Simulation summary

ordered Cs1.5Na0.5ZnH4 (P-3m1)
functional: r2SCAN
energy separation ΔE to the next valence band: 0.19 eV

AsBr2IZn3 (Pm)
functional: r2SCAN+rVV10
energy separation ΔE to the next valence band: 0.22 eV

silver fluorosilicate (C2/m)
functional: r2SCAN
energy separation ΔE to the next valence band: 0.01 eV

GaMgO4Rh (Imma)
functional: r2SCAN
energy separation ΔE to the next valence band: 0.36 eV

Ba2Bi3Mg2 (C2/m)
functional: r2SCAN+rVV10
energy separation ΔE to the next valence band: 0.24 eV

LiAlSi4O10 (P2/c)
functional: r2SCAN
energy separation ΔE to the next valence band: 0.00 eV

Cs2WS4 (Pnma)
functional: r2SCAN+rVV10
energy separation ΔE to the next valence band: 0.00 eV

Ag5Ba2S6Y (C2/m)
functional: r2SCAN
energy separation ΔE to the next valence band: 0.31 eV